DFT results

Within HSE06 hybrid DFT, LaYLu2O6 (Pm) is found to have a computed smallest direct gap of 5.055 eV.
Within DFT (PBEsol), Na$_{3}$Bi (sodium bismuthide) (#225) (remark: without LO-TO splitting) is found to have a highest zone-center phonon frequency of 152 cm-1.
ordered Ba$_{0.5}$Ca$_{0.5}$HfO$_{3}$ (#123) was studied in r2SCAN meta-GGA (remark: doubtful: it includes the strain energy of another functional's geometry), where its formation energy equals -3.65 eV/atom.
Ge4SSe2Te (Pm) was studied in rev-vdW-DF2, where its lattice constant a equals 4.450 Å, its lattice constant b equals 3.919 Å, its lattice constant c equals 11.07 Å, its density equals 5.231 g/cm³, its mean distance to the nearest neighbour equals 2.560 Å and its β of the conventional cell equals 90.64 °.